First-principles data

Q: What does ωB97X-D3(BJ) give for the gas-phase reaction of ZnCl2 with (CH3)3CNH2 giving Zn((CH3)3CNH)Cl and HCl?
A: The Zn-Cl distance (reacting bond in the first reactant) is 2.08 Å, the Zn-Cl Mayer bond order (reacting bond in the first reactant) is 1.10, the Hirshfeld charge on the Zn in the first reactant is 0.56 e, the H-N distance (reacting bond in the second reactant) is 1.02 Å and the H-N Mayer bond order (reacting bond in the second reactant) is 0.99.

Q: What does ωB97X-D3(BJ) give for the gas-phase ligand exchange ZnCl2 + Al(N(CH3)2)3 → Zn(N(CH3)2)Cl + Al(N(CH3)2)2Cl?
A: The Zn-Cl distance (reacting bond in the first reactant) is 2.08 Å, the Zn-Cl Mayer bond order (reacting bond in the first reactant) is 1.10, the Hirshfeld charge on the Zn in the first reactant is 0.56 e, the Al-N distance (reacting bond in the second reactant) is 1.78 Å, the Al-N Mayer bond order (reacting bond in the second reactant) is 1.11 and the Hirshfeld charge on the Al in the second reactant is 0.58 e.